Simulation summary

When the chalcopyrite silver gallium sulfide (110) surface (7.9 Å thin film) is calculated with DFT-LDA, the mean nearest-neighbour distance is 2.289 Å, the slab thickness d between the centres of the outermost atoms is 6.950 Å and the separation of the closest pair of atoms is 2.182 Å.

We ran DFT (PBE) on the ordered NiGe0.5Si0.5 (010) surface (P21/m) (6.8 Å thin film) and found that its mean nearest-neighbour distance is 2.284 Å, its slab thickness d between the centres of the outermost atoms is 5.302 Å and its separation of the closest pair of atoms is 2.250 Å.